Computed values

formula	system	functional	remark	quadrupole coupling C_Q of ¹⁷O [MHz]
amorphous InGaZnO4	O atom (bonded to 1 In and 3 Zn at 1.89 to 2.29 Å), defect-free, quenched sample 3	r2SCAN with semicore states	such values missed their lab check; a learned potential made the glass	1.42